Computed values

compound & method & result \\
\hline
NaYS2(0001) [R-3m]/Bi2Se3(0001) [R-3m] interface & r²SCAN+rVV10 with HSE06 band edges & ΔEv (NaYS2 relative to Bi2Se3) 0.49 eV \\
P2/c ZnWO4(111) on P2/c InNbO4(11-1) & r²SCAN+rVV10 with HSE06 band edges & ΔEv (ZnWO4 relative to InNbO4) 0.18 eV; ΔEc (ZnWO4 relative to InNbO4) -0.34 eV \\